Relaxed structures from a DFT study of interstitial H near the interface of ZrO2/SiO2 on Si(001)

They can include metastable forms and reference structures, such as a clean host or a free molecule. Learned potentials proposed many of the starting structures, and made any amorphous part.

A periodic cell (H5O130Si122Zr33, charge -1), relaxed in r2SCAN:
290
Lattice="10.8885 0 0 0 10.8885 0 1.0815 -0.3679 38.1182" pbc="T T T"
O 2.868 2.728 0.172
O 8.329 8.108 0.236
Si 4.047 3.855 0.317
Si 9.472 9.265 0.313
Si 2.013 7.038 0.412
Si 1.607 1.73 0.451
Si 7.213 6.965 0.538
Si 4.113 9.377 0.453
Si 7.526 1.795 0.6
Si 9.197 3.574 0.642
Si 2.839 0.047 1.645
Si 0.256 8.142 1.582
Si 5.688 2.779 1.683
Si 8.494 0.019 1.755
Si 8.322 5.38 1.835
Si 3.042 5.458 1.757
Si 5.644 8.191 1.781
Si 0.117 2.759 1.89
Si 4.284 1.376 3.008
Si 9.797 6.791 3.037
Si 1.543 9.529 3.035
Si 1.574 4.154 3.108
Si 7.045 9.571 3.086
Si 9.797 1.293 3.234
Si 6.937 4.1 3.195
Si 4.353 6.801 3.168
Si 5.64 0.027 4.418
Si 2.942 2.735 4.41
Si 2.924 8.188 4.421
Si 8.416 8.164 4.404
Si 8.36 2.704 4.473
Si 0.227 5.487 4.477
Si 0.271 10.833 4.528
Si 5.657 5.465 4.569
Si 1.62 1.37 5.824
Si 6.993 1.362 5.817
Si 4.263 4.078 5.838
Si 9.744 4.089 5.81
Si 1.581 6.845 5.819
Si 7.07 6.835 5.84
Si 4.296 9.542 5.799
Si 9.748 9.495 5.831
Si 8.374 -0.004 7.143
Si 2.963 0.017 7.193
Si 0.226 2.727 7.162
Si 5.649 2.728 7.17
Si 8.405 5.449 7.195
Si 2.922 5.47 7.165
Si 0.218 8.158 7.196
Si 5.673 8.19 7.168
Si 9.727 1.362 8.507
Si 1.573 4.115 8.523
Si 7.011 4.082 8.53
Si 4.305 6.809 8.524
Si 1.582 9.528 8.533
Si 7.04 9.546 8.535
Si 4.325 1.379 8.558
Si 9.756 6.807 8.571
Si 5.706 0.024 9.897
Si 11.067 -0.018 9.857
Si 8.36 2.708 9.88
Si 2.966 2.786 9.864
Si 5.659 5.446 9.889
Si 11.109 5.442 9.914
Si 2.963 8.179 9.885
Si 8.379 8.178 9.905
Si 1.571 1.384 11.104
Si 9.695 4.084 11.227
Si 1.597 6.819 11.248
Si 4.366 9.534 11.227
Si 7.038 1.362 11.316
Si 4.329 4.106 11.303
Si 7.001 6.815 11.251
Si 9.716 9.541 11.295
Si 2.981 0.089 12.423
Si 11.072 2.659 12.464
Si 2.978 5.514 12.635
Si 8.35 5.46 12.602
Si 11.12 8.175 12.602
Si 8.341 -0.035 12.723
Si 5.69 2.732 12.687
Si 5.691 8.18 12.656
Si 1.541 4.043 13.747
Si 1.681 9.61 13.765
Si 4.287 1.316 13.958
Si 9.791 1.332 13.962
Si 9.74 6.82 13.957
Si 7.026 4.123 14.064
Si 4.269 6.918 14.078
Si 7.011 9.484 14.177
Si 2.632 2.515 15.102
Si 10.95 5.194 15.1
Si 0.566 0.184 15.181
Si 8.742 2.979 15.231
Si 3.294 8.777 15.238
Si 5.862 5.766 15.349
Si 5.104 10.403 15.262
Si 8.246 7.853 15.482
O 1.577 1.385 15.645
O 9.86 4.096 15.716
O 7.071 6.768 15.808
H 0.851 5.832 16.178
O 3.068 3.318 16.448
O 8.199 2.22 16.575
O 11.198 10.236 16.576
H 5.379 -0.056 16.664
O 2.505 8.655 16.706
O 5.121 5.399 16.755
O 8.923 8.133 16.964
Si 1.295 9.364 17.545
Si 2.589 3.397 17.992
O 6.503 3.582 17.967
O 10.011 5.941 18.005
Si 7.888 2.75 18.072
O 1.078 4.03 18.09
Si 5.323 4.669 18.175
Si 9.79 7.536 18.208
O 11.252 8.236 18.243
O 2.605 1.921 18.621
O 9.257 3.501 18.567
O 3.838 4.204 18.676
Si 10.52 4.545 18.679
O 1.956 10.27 18.706
O 7.495 1.527 19.025
O 5.929 5.623 19.332
Si 2.038 0.754 19.566
O 9.041 7.812 19.644
O 11.422 1.211 19.994
O 6.597 10.169 20.111
O 10.79 4.839 20.238
Si 7.499 0.625 20.353
O 9.075 0.251 20.571
Si 6.422 5.277 20.838
O 2.938 0.564 20.881
O 7.88 4.627 21.065
Si 10.346 1.033 21.162
Si 9.268 8.059 21.239
H 1.182 7.534 21.343
O 5.373 4.202 21.501
O 6.431 6.751 21.536
Zr 5.992 8.944 21.512
O 10.588 8.875 21.54
O 4.115 8.251 21.643
O 7.027 1.351 21.704
O 3.327 5.752 21.665
Zr 9.76 4.493 21.856
O 10.039 2.444 21.952
O 9.396 6.646 22.09
O 7.979 8.675 22.08
O 2.935 3.14 22.178
Si 3.964 4.367 22.239
O 1.606 7.573 22.208
Si 3.185 7.183 22.375
O 10.918 0.256 22.469
O 5.139 10.454 22.704
Zr 3.242 1.01 22.797
O 11.363 4.815 23.191
Zr 11.54 9.305 23.309
Zr 7.645 6.709 23.353
O 2.525 9.922 23.374
Zr 6.64 1.027 23.653
O 1.651 1.793 23.786
O 4.773 2.002 23.817
O 3.874 4.664 23.878
O 8.896 4.871 23.909
O 6.49 5.131 23.874
O 3.409 7.28 24.018
O 5.916 7.753 24.007
Zr 10.482 1.537 24.127
O 8.514 1.896 24.172
Zr 1.922 3.807 24.215
Zr 4.454 9.328 24.363
O 11.496 7.798 24.733
Zr 10.44 5.969 24.834
O 8.772 7.446 24.873
O 10.738 10.565 24.888
Zr 7.496 3.615 25.002
Zr 5.065 6.008 25.049
O 6.241 10.195 24.996
O 3.697 0.261 25.273
O 11.031 3.13 25.344
O 1.42 5.466 25.55
O 6.602 1.667 25.791
Zr 4.583 2.227 25.909
O 2.722 3.027 26.004
O 5.591 4.077 25.976
Zr 2.135 7.287 26.166
O 3.717 8.705 26.207
O 6.688 6.336 26.426
O 3.767 6.02 26.607
O 8.626 9.749 26.618
O 9.816 5.993 26.721
Zr 6.826 -0.207 26.878
Zr 8.312 7.592 26.892
O 7.956 3.695 27.041
O 1.28 9.106 27.041
Zr 10.518 10.405 26.977
O 1.489 0.784 27.061
O 9.942 1.465 27.121
Zr 3.042 10.445 27.102
Zr 0.959 2.742 27.257
O 4.743 0.822 27.536
O 6.511 8.824 27.727
Zr 6.521 4.87 27.937
O 1.881 6.826 28.208
O 9.986 7.95 28.17
O 10.409 3.924 28.342
O 7.318 1.063 28.415
Zr 8.875 2.491 28.517
O 4.927 3.584 28.48
O 2.272 3.737 28.474
Zr 3.383 5.446 28.63
O 8.028 6.172 28.656
Zr 9.962 5.865 28.908
O 5.213 6.36 28.993
O 2.813 9.618 29.069
O 10.614 10.337 29.063
Zr 0.848 8.505 29.173
Zr 5.624 1.836 29.371
O 0.885 1.874 29.553
O 7.288 3.455 29.573
Zr 5.797 8.289 29.555
O 5.428 10.472 29.883
O 3.726 1.483 30.062
O 11.062 6.951 30.309
Zr 2.347 2.944 30.389
O 9.251 1.881 30.466
O 2.917 5.089 30.537
O 7.404 8.17 30.583
Zr 3.621 10.333 30.727
Zr 10.875 0.504 30.793
O 9.549 4.666 30.939
O 4.455 8.45 31.117
O 0.941 9.376 31.086
O 5.833 2.506 31.435
Zr 7.919 3.242 31.572
O 1.946 0.884 31.822
O 1.052 3.7 31.862
Si 10.575 4.515 32.167
Si 7.706 8.405 32.151
O 3.505 3.373 32.281
O 7.085 4.948 32.279
O 9.173 7.87 32.44
Zr 11.17 7.9 32.367
O 9.864 0.083 32.502
O 2.422 7.216 32.466
O 7.44 9.955 32.511
Si 4.836 2.595 32.72
Zr 2.524 5.183 32.663
O 7.796 1.709 32.836
O 11.223 5.831 32.831
O 3.195 9.841 32.919
O 6.518 7.59 32.993
Si 8.385 0.245 33.132
O 4.267 1.113 33.104
Si 2.747 0.486 33.2
O 4.746 5.932 33.192
Zr 4.089 7.963 33.193
O 9.776 3.601 33.285
Si 6.393 5.935 33.316
O 5.448 3.308 34.058
O 11.205 8.733 34.175
O 1.931 0.781 34.529
O 2.421 5.203 34.633
O 7.204 5.821 34.729
O 8.236 0.062 34.756
Si 9.991 3.438 34.938
O 3.409 7.609 35.05
O 11.514 2.882 35.291
O 3.489 2.546 35.544
O 8.796 2.504 35.462
O 9.649 4.907 35.512
O 9.26 7.464 35.468
Si 5.116 2.801 35.587
Si 10.754 8.139 35.599
O 6.2 1.574 35.748
Si 1.961 1.955 35.657
Si 8.495 6.052 35.697
Si 2.433 6.446 35.667
Si 7.812 1.243 35.773
O 11.817 6.977 35.965
O 5.442 3.811 36.83
O 10.809 9.225 36.835
O 1.874 1.262 37.121
O 2.865 5.872 37.127
O 7.87 5.988 37.196
O 8.17 0.779 37.27
H 10.765 3.631 37.432
H 5.843 9.578 37.359
O 4.114 7.871 38.09

A periodic cell (H5O130Si122Zr33, charge +1), relaxed in r2SCAN:
290
Lattice="10.8885 0 0 0 10.8885 0 1.0815 -0.3679 38.1182" pbc="T T T"
O 2.866 2.725 0.135
O 8.329 8.105 0.203
Si 4.043 3.85 0.3
Si 9.467 9.266 0.3
Si 1.604 1.729 0.428
Si 2.009 7.041 0.409
Si 4.107 9.376 0.435
Si 7.21 6.967 0.519
Si 7.52 1.796 0.591
Si 9.191 3.574 0.623
Si 2.834 0.046 1.628
Si 0.25 8.143 1.572
Si 8.487 0.017 1.742
Si 5.681 2.776 1.671
Si 3.04 5.454 1.742
Si 8.318 5.38 1.817
Si 5.64 8.19 1.763
Si 0.114 2.759 1.867
Si 4.278 1.372 2.995
Si 9.791 6.789 3.024
Si 1.54 9.529 3.023
Si 1.57 4.15 3.093
Si 7.039 9.567 3.072
Si 9.795 1.292 3.215
Si 6.935 4.098 3.18
Si 4.353 6.798 3.151
Si 5.636 0.023 4.408
Si 2.937 2.732 4.4
Si 2.922 8.184 4.41
Si 8.411 8.162 4.395
Si 8.359 2.702 4.464
Si 0.224 5.484 4.465
Si 0.266 10.833 4.519
Si 5.655 5.462 4.559
Si 1.616 1.367 5.816
Si 6.99 1.359 5.808
Si 4.26 4.076 5.828
Si 9.742 4.087 5.803
Si 1.577 6.841 5.809
Si 7.066 6.831 5.833
Si 4.293 9.538 5.791
Si 9.743 9.494 5.822
Si 8.37 -0.007 7.143
Si 2.96 0.013 7.19
Si 0.223 2.724 7.162
Si 5.646 2.725 7.167
Si 8.402 5.446 7.193
Si 2.919 5.467 7.163
Si 0.214 8.155 7.192
Si 5.67 8.186 7.167
Si 9.725 1.357 8.508
Si 1.571 4.111 8.524
Si 7.008 4.078 8.53
Si 4.303 6.804 8.524
Si 1.578 9.524 8.531
Si 7.036 9.543 8.536
Si 4.323 1.375 8.556
Si 9.753 6.804 8.569
Si 5.702 0.022 9.903
Si 11.065 -0.024 9.864
Si 8.357 2.703 9.887
Si 2.963 2.779 9.872
Si 5.657 5.441 9.895
Si 11.107 5.439 9.919
Si 2.958 8.174 9.89
Si 8.377 8.174 9.913
Si 1.569 1.377 11.114
Si 9.694 4.079 11.234
Si 4.36 9.532 11.232
Si 7.035 1.356 11.325
Si 4.327 4.1 11.31
Si 1.593 6.815 11.256
Si 6.998 6.811 11.259
Si 9.714 9.535 11.305
Si 2.974 0.081 12.442
Si 11.07 2.653 12.48
Si 2.973 5.507 12.645
Si 8.348 5.456 12.615
Si 11.118 8.171 12.617
Si 8.339 -0.039 12.738
Si 5.687 2.725 12.701
Si 5.688 8.178 12.666
Si 1.54 4.035 13.763
Si 1.676 9.603 13.79
Si 4.287 1.306 13.974
Si 9.79 1.325 13.98
Si 9.741 6.812 13.973
Si 7.025 4.117 14.077
Si 4.264 6.913 14.084
Si 7.006 9.481 14.192
Si 2.632 2.504 15.116
Si 10.95 5.185 15.119
Si 0.565 0.18 15.208
Si 8.743 2.976 15.246
Si 3.288 8.764 15.259
Si 5.1 10.394 15.285
Si 5.861 5.767 15.352
Si 8.243 7.847 15.493
O 1.577 1.381 15.676
O 9.86 4.09 15.748
O 7.068 6.764 15.831
H 0.85 5.817 16.202
O 3.074 3.309 16.466
O 8.198 2.22 16.597
O 11.201 10.237 16.613
H 5.372 -0.064 16.689
O 2.497 8.634 16.733
O 5.11 5.407 16.762
O 8.92 8.118 16.986
Si 1.293 9.351 17.567
Si 2.608 3.38 18.006
O 6.523 3.618 17.995
O 10.025 5.929 18.036
Si 7.89 2.76 18.084
O 1.092 3.997 18.139
Si 5.317 4.68 18.173
Si 9.786 7.523 18.221
O 11.239 8.242 18.293
O 2.668 1.904 18.65
O 9.267 3.483 18.607
O 3.845 4.202 18.697
Si 10.53 4.527 18.69
O 1.972 10.245 18.741
O 7.463 1.554 19.055
O 5.901 5.64 19.352
Si 2.069 0.74 19.57
O 9.013 7.775 19.666
O 0.577 1.236 19.994
O 6.636 10.107 20.01
Si 7.535 0.558 20.299
O 10.781 4.832 20.264
O 9.122 0.212 20.476
Si 6.401 5.232 20.835
O 2.945 0.535 20.918
Si 10.356 1.018 21.114
O 7.854 4.581 21.071
H 1.163 7.444 21.328
Si 9.219 8.02 21.256
Zr 6 8.843 21.357
O 5.359 4.153 21.501
O 6.404 6.692 21.574
O 10.524 8.838 21.595
O 7.096 1.18 21.72
O 3.303 5.702 21.685
Zr 9.729 4.47 21.84
O 4.121 8.216 21.792
O 10.014 2.415 21.928
O 9.33 6.612 22.119
O 7.912 8.655 22.076
O 2.917 3.102 22.198
Si 3.959 4.32 22.247
O 1.582 7.549 22.19
O 10.907 0.245 22.436
Si 3.14 7.119 22.407
O 5.294 10.317 22.648
Zr 3.196 1.004 22.816
O 11.324 4.812 23.183
Zr 11.513 9.303 23.298
O 2.53 9.886 23.341
Zr 7.604 6.647 23.399
Zr 6.593 0.849 23.62
O 4.915 1.968 23.687
O 1.596 1.776 23.756
O 3.877 4.592 23.892
O 6.484 5.025 23.913
O 8.874 4.862 23.992
O 3.349 7.204 24.049
Zr 10.413 1.546 24.066
O 8.412 1.995 24.083
O 5.878 7.637 24.098
Zr 1.871 3.803 24.197
Zr 4.435 9.214 24.252
O 11.487 7.808 24.721
Zr 10.43 5.99 24.824
O 10.66 10.582 24.845
O 8.752 7.46 24.863
O 6.243 10.138 24.97
O 3.714 0.282 25.14
Zr 7.522 3.621 25.137
Zr 5.049 5.931 25.085
O 11.004 3.095 25.317
O 1.404 5.454 25.535
O 6.603 1.668 25.649
Zr 4.555 2.193 25.841
O 2.721 3 25.953
O 5.594 4.009 26.032
Zr 2.133 7.279 26.149
O 3.717 8.722 26.131
O 6.721 6.259 26.42
O 3.759 6.014 26.615
O 8.601 9.769 26.61
O 9.813 5.999 26.707
Zr 6.798 -0.235 26.88
Zr 8.31 7.59 26.888
O 1.482 0.775 26.988
O 8.018 3.745 27.032
O 1.284 9.108 26.991
Zr 3.03 10.442 27.033
Zr 10.509 10.404 26.958
O 9.935 1.464 27.12
Zr 0.954 2.731 27.246
O 4.728 0.842 27.449
O 6.496 8.81 27.687
Zr 6.524 4.899 28.027
O 9.987 7.97 28.13
O 1.879 6.836 28.184
O 7.295 1.118 28.323
O 10.418 3.926 28.318
O 2.287 3.729 28.43
Zr 8.922 2.478 28.562
O 4.931 3.636 28.568
Zr 3.378 5.445 28.644
O 8.041 6.192 28.67
Zr 9.98 5.871 28.902
O 5.227 6.37 28.979
O 2.819 9.654 28.998
O 10.624 10.343 29.034
Zr 0.856 8.515 29.144
Zr 5.626 1.855 29.379
O 0.875 1.878 29.508
O 7.327 3.464 29.556
Zr 5.792 8.316 29.555
O 5.427 10.49 29.821
O 3.726 1.492 30.017
O 11.065 6.965 30.272
Zr 2.338 2.95 30.369
O 9.255 1.854 30.462
O 2.864 5.099 30.513
O 7.408 8.201 30.555
Zr 3.604 10.344 30.69
Zr 10.899 0.488 30.79
O 9.573 4.657 30.903
O 4.437 8.47 31.07
O 0.977 9.381 31.051
O 5.857 2.497 31.415
Zr 7.937 3.251 31.598
O 1.958 0.893 31.78
O 1.059 3.678 31.861
Si 10.588 4.513 32.147
Si 7.717 8.407 32.132
O 3.533 3.389 32.222
O 7.075 4.952 32.245
O 2.432 7.218 32.448
O 9.185 7.863 32.396
Zr 11.184 7.906 32.363
O 9.878 0.069 32.477
O 7.454 9.955 32.496
Si 4.846 2.599 32.697
Zr 2.539 5.183 32.672
O 7.817 1.702 32.818
O 11.238 5.835 32.795
O 3.189 9.848 32.877
O 6.518 7.591 32.952
Si 8.402 0.237 33.127
O 4.269 1.116 33.055
Si 2.75 0.493 33.173
O 4.742 5.941 33.166
Zr 4.084 7.973 33.197
O 9.757 3.614 33.253
Si 6.39 5.94 33.296
O 5.452 3.312 34.031
O 11.199 8.74 34.152
O 1.925 0.791 34.489
O 2.421 5.21 34.623
O 8.254 0.061 34.743
O 7.204 5.826 34.698
Si 9.986 3.444 34.921
O 3.404 7.611 35.028
O 11.512 2.888 35.248
O 8.788 2.508 35.428
O 9.253 7.473 35.431
O 3.489 2.546 35.496
O 9.648 4.918 35.476
Si 1.959 1.96 35.631
Si 5.118 2.798 35.568
Si 10.742 8.149 35.586
O 6.201 1.568 35.705
Si 8.493 6.059 35.678
Si 2.424 6.451 35.666
Si 7.813 1.244 35.76
O 11.808 6.983 35.929
O 5.444 3.806 36.806
O 10.806 9.231 36.816
O 1.873 1.265 37.089
O 2.855 5.877 37.117
O 7.868 5.991 37.171
O 8.167 0.787 37.254
H 5.836 9.576 37.338
H 10.749 3.621 37.405
O 4.108 7.87 38.069

A periodic cell (H5O130Si122Zr33, charge +1), relaxed in r2SCAN:
290
Lattice="10.8885 0 0 0 10.8885 0 1.0815 -0.3679 38.1182" pbc="T T T"
O 2.868 2.726 0.135
O 8.333 8.105 0.207
Si 4.043 3.856 0.301
Si 9.466 9.271 0.304
Si 1.605 1.733 0.426
Si 2.01 7.045 0.409
Si 4.112 9.376 0.432
Si 7.211 6.97 0.522
Si 7.521 1.8 0.59
Si 9.194 3.576 0.622
Si 2.837 0.047 1.623
Si 0.253 8.148 1.572
Si 8.488 0.021 1.743
Si 5.684 2.781 1.67
Si 3.041 5.457 1.743
Si 8.322 5.381 1.816
Si 5.643 8.193 1.764
Si 0.117 2.761 1.868
Si 4.283 1.372 2.991
Si 9.797 6.788 3.021
Si 1.547 9.53 3.021
Si 1.575 4.15 3.092
Si 4.358 6.797 3.15
Si 7.044 9.568 3.072
Si 9.801 1.292 3.214
Si 6.941 4.098 3.179
Si 5.641 0.023 4.405
Si 2.944 2.73 4.396
Si 2.929 8.184 4.407
Si 8.418 8.16 4.391
Si 8.365 2.701 4.461
Si 0.229 5.483 4.462
Si 0.273 10.832 4.515
Si 5.662 5.461 4.556
Si 1.625 1.365 5.812
Si 6.999 1.355 5.803
Si 4.269 4.072 5.824
Si 9.751 4.083 5.798
Si 1.586 6.838 5.804
Si 7.075 6.829 5.828
Si 4.302 9.535 5.787
Si 9.752 9.49 5.817
Si 8.379 -0.013 7.136
Si 2.97 0.009 7.184
Si 0.233 2.72 7.156
Si 5.656 2.721 7.162
Si 8.411 5.442 7.187
Si 2.928 5.463 7.157
Si 0.224 8.151 7.186
Si 5.68 8.183 7.162
Si 9.737 1.348 8.499
Si 4.335 1.369 8.55
Si 1.583 4.104 8.518
Si 7.02 4.072 8.523
Si 4.314 6.799 8.515
Si 1.59 9.518 8.524
Si 7.048 9.536 8.531
Si 9.766 6.796 8.562
Si 5.715 0.015 9.896
Si 11.079 -0.031 9.856
Si 8.37 2.694 9.876
Si 2.977 2.774 9.866
Si 5.667 5.434 9.886
Si 11.12 5.431 9.913
Si 2.971 8.168 9.882
Si 8.39 8.165 9.904
Si 1.585 1.368 11.105
Si 9.71 4.064 11.225
Si 1.61 6.805 11.247
Si 7.012 6.799 11.247
Si 4.374 9.524 11.225
Si 7.05 1.349 11.315
Si 4.34 4.093 11.304
Si 9.732 9.524 11.293
Si 2.99 0.074 12.435
Si 11.09 2.643 12.473
Si 8.359 5.436 12.6
Si 2.988 5.5 12.641
Si 11.136 8.158 12.607
Si 8.359 -0.048 12.72
Si 5.702 2.719 12.692
Si 5.705 8.166 12.652
Si 1.56 4.024 13.761
Si 1.696 9.589 13.781
Si 9.757 6.785 13.947
Si 4.306 1.301 13.966
Si 9.813 1.308 13.966
Si 7.04 4.103 14.074
Si 4.286 6.902 14.077
Si 7.03 9.471 14.167
Si 2.652 2.495 15.117
Si 10.957 5.164 15.111
Si 0.587 0.165 15.2
Si 8.759 2.949 15.233
Si 3.327 8.765 15.241
Si 5.134 10.39 15.264
Si 5.878 5.757 15.351
Si 8.263 7.829 15.451
O 1.593 1.37 15.662
O 9.873 4.062 15.747
O 7.084 6.76 15.819
H 0.856 5.804 16.191
O 3.08 3.283 16.483
O 8.213 2.166 16.573
O 11.238 10.23 16.61
H 5.405 -0.075 16.67
O 2.563 8.659 16.727
O 5.133 5.403 16.768
O 8.975 8.104 16.924
Si 1.34 9.345 17.556
O 6.448 3.499 17.925
Si 7.847 2.695 18.048
Si 2.589 3.367 18.016
O 10.03 5.894 18
O 1.057 3.958 18.118
Si 9.846 7.497 18.145
Si 5.315 4.626 18.157
O 11.3 8.193 18.221
O 9.177 3.485 18.599
O 2.634 1.908 18.693
O 3.828 4.209 18.696
Si 10.489 4.483 18.662
O 1.987 10.238 18.749
O 7.446 1.495 19.039
O 6.002 5.536 19.327
Si 2.031 0.727 19.593
O 9.076 7.778 19.583
O 11.396 1.173 19.977
O 6.577 10.101 20.111
O 10.718 4.744 20.242
Si 7.462 0.57 20.344
O 9.037 0.219 20.577
Si 6.304 5.31 20.885
O 2.884 0.561 20.961
Si 10.327 0.989 21.145
Si 9.303 8.113 21.134
O 7.829 5.019 21.4
Zr 5.863 8.828 21.425
O 5.3 4.179 21.507
O 10.456 9.096 21.524
O 6.06 6.744 21.585
O 7.001 1.274 21.721
O 3.229 5.774 21.748
O 9.954 2.415 21.901
Zr 9.777 4.417 21.885
O 3.951 8.321 21.898
O 7.902 8.397 21.948
O 9.841 6.735 22.032
H 10.862 6.891 22.103
O 2.873 3.154 22.239
Si 3.899 4.39 22.271
O 1.388 7.559 22.324
O 10.956 0.329 22.491
Si 2.93 7.193 22.461
O 5.271 10.352 22.682
Zr 3.151 1.048 22.857
O 11.308 4.802 23.187
Zr 7.574 6.602 23.282
Zr 11.504 9.294 23.265
O 2.488 9.95 23.408
Zr 6.549 0.901 23.64
O 4.876 2.012 23.719
O 1.581 1.826 23.834
O 3.858 4.635 23.923
O 8.87 4.901 23.938
O 6.459 5.055 23.93
O 5.885 7.669 24.04
Zr 10.404 1.557 24.134
O 8.396 2.029 24.085
O 3.311 7.248 24.12
Zr 1.87 3.838 24.255
Zr 4.386 9.236 24.264
O 8.672 7.415 24.793
O 11.399 7.852 24.811
Zr 10.399 6.014 24.858
O 10.622 10.601 24.871
O 6.221 10.174 24.98
Zr 7.507 3.652 25.142
Zr 5.029 5.995 25.087
O 3.701 0.324 25.171
O 10.974 3.148 25.359
O 1.379 5.494 25.55
O 6.587 1.711 25.659
Zr 4.542 2.236 25.884
O 2.706 3.037 26.001
O 5.586 4.05 26.037
Zr 2.116 7.327 26.147
O 3.719 8.761 26.166
O 6.672 6.305 26.438
O 3.744 6.038 26.624
O 8.573 9.768 26.593
O 9.741 6.007 26.707
Zr 6.775 -0.224 26.885
Zr 8.271 7.606 26.858
O 1.451 0.799 26.993
O 7.999 3.776 27.034
O 1.279 9.143 27.015
Zr 10.482 10.404 26.962
O 9.902 1.474 27.119
Zr 3.01 10.478 27.053
Zr 0.927 2.75 27.28
O 4.72 0.864 27.471
O 6.479 8.828 27.697
Zr 6.486 4.919 28.023
O 9.97 7.988 28.107
O 1.866 6.87 28.195
O 7.279 1.133 28.326
O 10.383 3.954 28.332
O 4.907 3.632 28.544
O 2.254 3.764 28.452
Zr 8.894 2.494 28.563
Zr 3.344 5.479 28.646
O 7.999 6.228 28.669
Zr 9.932 5.898 28.912
O 5.201 6.38 28.993
O 2.792 9.686 29.021
O 10.594 10.362 29.044
Zr 0.83 8.536 29.152
Zr 5.61 1.87 29.382
O 0.859 1.898 29.509
O 7.3 3.484 29.556
Zr 5.783 8.323 29.565
O 5.418 10.504 29.83
O 3.71 1.51 30.026
O 11.026 6.987 30.274
Zr 2.325 2.97 30.379
O 9.235 1.88 30.463
O 2.864 5.114 30.527
O 7.394 8.21 30.571
Zr 3.6 10.362 30.701
Zr 10.88 0.507 30.794
O 9.543 4.683 30.912
O 4.427 8.483 31.077
O 0.942 9.398 31.061
O 5.834 2.522 31.418
Zr 7.912 3.271 31.6
O 1.938 0.909 31.785
O 1.035 3.7 31.857
Si 7.696 8.425 32.147
O 3.505 3.398 32.241
Si 10.565 4.532 32.15
O 7.056 4.972 32.252
O 9.163 7.882 32.418
Zr 11.162 7.924 32.372
O 9.856 0.09 32.478
O 2.412 7.235 32.452
O 7.431 9.975 32.5
Si 4.826 2.614 32.704
Zr 2.517 5.2 32.675
O 7.793 1.721 32.82
O 11.217 5.852 32.8
O 3.17 9.861 32.881
O 6.497 7.61 32.968
Si 8.38 0.256 33.128
O 4.255 1.126 33.054
Si 2.733 0.507 33.175
O 4.724 5.955 33.176
Zr 4.065 7.986 33.202
O 9.741 3.627 33.256
Si 6.372 5.956 33.306
O 5.439 3.322 34.035
O 11.188 8.755 34.161
O 1.911 0.804 34.494
O 2.403 5.222 34.627
O 8.239 0.076 34.744
O 7.191 5.839 34.705
Si 9.974 3.456 34.924
O 3.387 7.624 35.034
O 11.5 2.9 35.251
O 8.777 2.521 35.434
O 9.241 7.485 35.439
O 3.478 2.559 35.501
O 9.638 4.93 35.479
Si 1.948 1.973 35.635
Si 5.107 2.81 35.572
Si 10.731 8.161 35.593
O 6.189 1.58 35.713
Si 8.482 6.071 35.683
Si 2.41 6.462 35.671
Si 7.802 1.256 35.764
O 11.795 6.993 35.939
O 5.437 3.819 36.808
O 10.798 9.243 36.822
O 1.866 1.276 37.092
O 2.846 5.883 37.118
O 7.861 5.998 37.176
O 8.161 0.793 37.254
H 5.842 9.574 37.335
H 10.752 3.624 37.405
O 4.114 7.869 38.069
